{"formula": "tripotassium phosphide", "sg": "P63/mmc", "xc": "DFT-PBEsol", "remark": "doubtful: it includes the strain energy of another functional's geometry", "formation energy per atom [eV per atom]": -0.2}